| Crystal | Space group | System | Functional | Result |
|---|---|---|---|---|
| TlInSn2Cl8 | P-1 | Sn-119 Moessbauer spectrometry | r2SCAN+rVV10 | isomer shift against CaSnO3 or SnO2 (Sn) 3.97 mm/s; quadrupole splitting (Sn) 1.14 mm/s; field gradient Vzz (Sn) -13.2 ×10²¹ V/m²; field gradient's asymmetry (Sn) 0.53 |
| SrZnSn(PO4)2 | P-1 | Sn-119 Moessbauer spectrometry | DFT-r2SCAN | isomer shift against CaSnO3 or SnO2 (Sn) 3.08 mm/s; quadrupole splitting (Sn) 2.07 mm/s; field gradient Vzz (Sn) -24.9 ×10²¹ V/m²; field gradient's asymmetry (Sn) 0.15 |
| Sc12Ni6Sn | Im-3 | Sn-119 Moessbauer spectrometry | DFT-r2SCAN | isomer shift against CaSnO3 or SnO2 (Sn) 1.60 mm/s; quadrupole splitting (Sn) 0.00 mm/s |
| LaRu2Sn2B | P4/mmm | Sn-119 Moessbauer spectrometry | DFT-r2SCAN | isomer shift against CaSnO3 or SnO2 (Sn) 1.65 mm/s; quadrupole splitting (Sn) -0.68 mm/s; field gradient Vzz (Sn) 8.16 ×10²¹ V/m²; field gradient's asymmetry (Sn) 0.00 |
| MgIn8Sn2 | P4/mmm | Sn-119 Moessbauer spectrometry | DFT-r2SCAN | isomer shift against CaSnO3 or SnO2 (Sn) 2.86 mm/s; quadrupole splitting (Sn) 0.30 mm/s; field gradient Vzz (Sn) -3.60 ×10²¹ V/m²; field gradient's asymmetry (Sn) 0.00 |
| Ag2HgSnSe2S2 | Fmm2 | Sn-119 Moessbauer spectrometry | r2SCAN+rVV10 | isomer shift against CaSnO3 or SnO2 (Sn) 1.58 mm/s; quadrupole splitting (Sn) -0.02 mm/s; field gradient Vzz (Sn) 0.20 ×10²¹ V/m²; field gradient's asymmetry (Sn) 0.48 |
| SnSe | Fmm2 | Sn-119 Moessbauer spectrometry | r2SCAN+rVV10 | isomer shift against CaSnO3 or SnO2 (Sn) 3.42 mm/s; quadrupole splitting (Sn) 1.05 mm/s; field gradient Vzz (Sn) -12.6 ×10²¹ V/m²; field gradient's asymmetry (Sn) 0.15 |
| CaMg14Sn | Amm2 | Sn-119 Moessbauer spectrometry | DFT-r2SCAN | isomer shift against CaSnO3 or SnO2 (Sn) 2.19 mm/s; quadrupole splitting (Sn) 1.38 mm/s; field gradient Vzz (Sn) -16.3 ×10²¹ V/m²; field gradient's asymmetry (Sn) 0.38 |